First-principles data

With r²SCAN+rVV10, we obtain for 1L-HfSe2/1L-HfS2 a binding energy of 13.8 meV/Å², a spacing of 3.37 Å and an interface dipole of -0.00366 eV.

With r²SCAN+rVV10, we obtain for trigonal HfTe2(0001) with a tetragonal Mo3B2(100) overlayer a work of separation of 1.52 J/m², a shortest distance across of 2.35 Å and a contact potential of -0.948 eV.

With r²SCAN+rVV10, we obtain for cubic SrTiO3(100) with a tetragonal LaCuOS(001) overlayer, fit 2 a work of separation of 1.68 J/m², a shortest distance across of 1.92 Å and an interface dipole of -0.414 eV.

Calculations on Fm-3m AcH2(111) on Fm-3m TiN(100) with r²SCAN+rVV10 yield a work of separation of 1.13 J/m², a shortest distance across of 1.91 Å and a contact potential of -0.472 eV.